Crystal	Symmetry	Theory	Formation energy [eV/atom]
zirconium vanadate	Pnnm	DFT-r2SCAN	-2.89
TiMnCo₃Sn	P3m1	DFT-r2SCAN	-0.29
YScS3	R3c	r²SCAN+rVV10	-2.28
Na₄Zn₃Ni₉O₁₆	P1̄	DFT-r2SCAN	-1.34
NbSe₄	C2/c	DFT-r2SCAN	-0.60
SrPd₃Zn₂	P6/mmm	DFT-PBEsol	-0.64
YThSe₂	R3̄m	DFT-r2SCAN	-1.86
SrAlSi	P6₃/mmc	DFT-r2SCAN	-0.46
TaMoS₄	Cm	DFT-r2SCAN	-1.08
ThSbAs	P4/nmm	r²SCAN+rVV10	-1.17
Cu₃TiSe₄	P4̄3m	DFT-r2SCAN	-0.64
Cr2CN	P-6m2	DFT-PBEsol	-0.49